Simulation summary

1. delafossite CuGaO2 (space group R-3m), [1-100], [0001] shear strain component = +1.12%: DFT-r2SCAN (remark: doubtful) orientationally averaged effective hole mass (harmonic average) 1.960 m0
2. YInGaN3 (space group Imm2): r²SCAN+rVV10 (remark: doubtful) orientationally averaged effective hole mass (harmonic average) 0.704 m0
3. InSe, atomically thin sheet, uniaxially strained by +1.6% along a shortest lattice vector: PBEsol+D3(BJ) orientationally averaged effective hole mass (harmonic average) 3.943 m0, energy difference ΔE with respect to the unstrained lattice 1.090 meV/atom, uniaxial stress as force per unit width (positive for tension) 0.810 N/m
4. KYbBr3 (space group Pm-3m), -0.75% equibiaxial strain in (111): GAM (remark: doubtful) orientationally averaged effective hole mass (harmonic average) 1.466 m0
5. Mg3Zn3S4Se2 (space group P3m1): TASK orientationally averaged effective hole mass (harmonic average) 0.535 m0
6. Sc6WO12 (space group R-3), -2.4% biaxial strain in the (0001) plane: DFT-r2SCAN orientationally averaged effective hole mass (harmonic average) 1.234 m0, avg. in-plane stress (+ = tension) -8.838 GPa
7. CTe2 (space group P4_2/mnm): rev-vdW-DF2 orientationally averaged effective hole mass (harmonic average) 0.455 m0
8. TlIn4I5 (space group R-3m): WC (remark: doubtful) orientationally averaged effective hole mass (harmonic average) 0.207 m0